Crystal	Symmetry	Method	ΔEf [eV atom⁻¹]
Ga₂TeSSe	Cc	r2SCAN meta-GGA	-0.62